Q: What does r2SCAN give for In₇As₅Sb₂ [I-4m2] (remark: without LO-TO splitting)?
A: The maximum zone-center phonon frequency (no LO-TO splitting) is 218 cm-1.

Task: estimate the PET-OMat-S (machine-learned potential) result for Ba₂PdCuAl₆ [R-3m].
Answer: bulk modulus B 61 GPa

Task: estimate the r2SCAN result for CaSnF6 [P312] (at 4 GPa) (remark: without LO-TO splitting).
Answer: maximum zone-center phonon frequency (no LO-TO splitting) 614 cm-1

Q: What does HSE12s give for Y₂CuAl [P4/mmm]?
A: The bulk modulus B is 65 GPa.

Task: estimate the PBEsol result for LaPdZn₂Al [Imm2].
Answer: atomic volume 19.2 Å^3/atom

Q: What does HSE06 give for AuInGa₂ [P4/mmm] (lattice fixed to that of AuInSn₂)?
A: The wavenumber of the lowest-lying optical phonon at the Brillouin zone centre (negative if imaginary) is -27.66 cm-1.

Q: What does LDA give for SrPtSn [P4/nmm]?
A: The near-Fermi-level density of states (DOS, window half-width ≈ 0.2 eV) is 0.652 states/eV per atom.

Task: estimate the r2SCAN result for CuBTeSe [Cc].
Answer: hole effective mass (harmonic mean over directions) 0.247 m_0, Hill-averaged shear modulus GH 49.54 GPa, Young's modulus (Voigt–Reuss–Hill average) 124.4 GPa, Voigt-Reuss-Hill Poisson ratio ν_VRH 0.256 and longitudinal wave velocity of the polycrystalline aggregate 4.985 km/s